First-principles data

formula, symmetry, theory, result
CoC6N6H3, P-31m, r2SCAN, "electron DOS effective mass 13 m_0; effective conduction band density of states (300 K) 1.1e+21 per cm³; energy difference between the first and second conduction bands 0.00 eV; hole effective mass 5.6 m_0; m*_DOS,h 13 m_0; effective valence band density of states (300 K) 1.2e+21 per cm³"
CsMnGaF6, Imma, HSE06, maximum absolute local magnetic moment on Mn (atomic-sphere integration) 4.23 Bohr magnetons
La2Ir4AlSn3, P-4m2, r2SCAN, DOS at the Fermi level 0.67 per eV per atom
triclinic C24H23BrO3, "P1, triclinic", r²SCAN + SOC, spin splitting ΔEVB 0.00 meV; conduction-electron spin splitting 0.00 meV
tetragonal Y5MgGa4, "P4/mmm, tetragonal", r2SCAN, average QTAIM atomic volume of Y 18.3 Å3; average QTAIM atomic volume of Mg 26.2 Å3; average QTAIM atomic volume of Ga 29.5 Å3
triclinic CdIBr2, "P-1, triclinic", r²SCAN+rVV10, hole effective mass at 11° from the a axis 1.3 m_0; hole effective mass at 11° from the b axis 3.6 m_0; mh* (⊥ ab plane) 34 m_0
Pd4Pt5, Immm, r2SCAN, Pd 4d orbital occupancy per atom 9.2; Pd 4d-band center vs. EF (occupied states) -2.71 eV; Pt 5d orbital occupancy per atom 8.9; Pt 5d-band center vs. EF (occupied states) -3.29 eV
trigonal HfRu3Ga2, "P-3m1, trigonal", r2SCAN, DOS at the Fermi level 0.59 per eV per atom
Rh2PdIn3, P4/mmm, r2SCAN, ρλ product along the least favorable axis 15.8 ×10⁻¹⁶ Ω m²
tetragonal AcMg6In2, "P4/mmm, tetragonal", r2SCAN, volume per atom 25.7 A^3/atom
tetragonal CeTcPH, "P4/nmm, tetragonal", r2SCAN, L* value 73; a* value -1; CIELAB b* 7; C* 7
monoclinic ZnGa, "C2/m, monoclinic", r2SCAN, mean Bader charge on zinc atoms 0.05 e; mean Bader charge on gallium atoms -0.05 e
Sr2Pd5Ag5, Pmmm, r2SCAN, formation energy from the elements -0.35 eV/atom
orthorhombic LiUTiSe4, "Imma, orthorhombic", r2SCAN, density of states at the Fermi level with spin-orbit coupling 0.39 per eV per atom
cubic plutonium bismuthide, "Fm-3m, cubic", r²SCAN+rVV10, net magnetization 0.00 μB per atom
triclinic CdB3O3(OH)5·H2O, "P-1, triclinic", r²SCAN+rVV10, shortest H–O distance 0.97 Å; shortest B–O distance 1.36 Å; shortest Cd–O distance 2.33 Å
Nb2MoSe2S4, Cm, r²SCAN+rVV10, shortest Nb–S distance 2.47 Å; shortest Mo–Se distance 2.53 Å
La2NI3, C2/m, r²SCAN+rVV10 shifted to the HSE06 gap, "calculated absorption onset relative to the band gap 0.15 eV; E_onset (direct absorption, α = 10/μm) 4.15 eV; direct absorption coefficient at 589 nm 0.00 per μm; ideal solar cell efficiency for a 0.5 μm thick absorber with direct absorption only 11.6 %"
monoclinic Pd2TeSe2, "P21/m, monoclinic", r2SCAN, ρλ product along the least favorable axis 43.2 ×10⁻¹⁶ Ω m²
trigonal CaSnVF6, "P-31c, trigonal", r²SCAN+U shifted to the HSE06 gap, "E_onset (direct absorption, α = 1/μm) 3.27 eV; calculated absorption onset relative to the band gap 0.40 eV; E_onset (direct absorption, α = 10/μm) 5.85 eV; direct absorption coefficient at 589 nm 0.00 per μm; ideal solar cell efficiency for a 0.5 μm thick absorber with direct absorption only 2.7 %"
hexagonal Ag10In3, "P63/m, hexagonal", r2SCAN, Ag 4d contribution to N(EF) in states per eV per Ag atom 0.050; In 5s contribution to N(EF) in states per eV per In atom 0.11; In 5p contribution to N(EF) in states per eV per In atom 0.57
monoclinic Rb2Li2PbO4, "C2/m, monoclinic", r2SCAN, formation energy from the elements -1.57 eV/atom
rhombohedral Li4CaBi2, "R-3m, rhombohedral", r2SCAN, shortest Li–Bi distance 2.76 Å; shortest Li–Ca distance 3.37 Å
tetragonal Cs7O2Br3, "I4/mmm, tetragonal", r²SCAN+rVV10, E(VB) − E(VB−1) 0.00 eV
trigonal Mn2PdTe6, "P-31m, trigonal", r²SCAN+rVV10, electric field gradient Vzz at Mn 1.00 ×10²¹ V/m²; asymmetry parameter of the electric field gradient at Mn 0.00; Mn quadrupolar coupling constant CQ (absolute value) 7.94 MHz; highest-frequency Mn NQR line 2.38 MHz; electric field gradient Vzz at Pd 0.79 ×10²¹ V/m²; asymmetry parameter of the electric field gradient at Pd 0.00
rhombohedral As8Se9, "R-3m, rhombohedral", r²SCAN+rVV10, ε2^inter(0.5 eV) 11; ε2^inter(0.75 eV) 8.1; ε2^inter(1 eV) 13; ε2^inter(1.25 eV) 21; ε2^inter(1.5 eV) 26; ε2^inter(2 eV) 38
Ba8AsP3I4, R-3m, r²SCAN+rVV10, calculated band gap with SOC 1.37 eV
monoclinic (NH4)3Fe(PO3F)2F2, "P21/m, monoclinic", HSE06, calculated minimum direct energy gap 4.24 eV
Sc2MgAu3, P4/mmm, r2SCAN, Sc 3d orbital occupancy per atom 1.9; Sc 3d-band center vs. EF (occupied states) -2.56 eV; Au 5d orbital occupancy per atom 9.7; Au 5d-band center vs. EF (occupied states) -5.18 eV
monoclinic Ce2Br5, "P21/m, monoclinic", r²SCAN+U, elastic stiffness constant C11 28.3 GPa; elastic stiffness constant C12 14.7 GPa; elastic stiffness constant C13 13.7 GPa; elastic stiffness constant C22 46.3 GPa; elastic stiffness constant C23 16.8 GPa; elastic stiffness constant C33 38.5 GPa
TlCrO4, Pnma, r2SCAN, mean Bader charge on thallium atoms 1.36 e; mean Bader charge on chromium atoms 2.19 e; mean Bader charge on oxygen atoms -0.89 e
trigonal NaTlNiCl6, "P-31c, trigonal", HSE06, calculated minimum direct energy gap 3.51 eV; calculated band gap with SOC 3.50 eV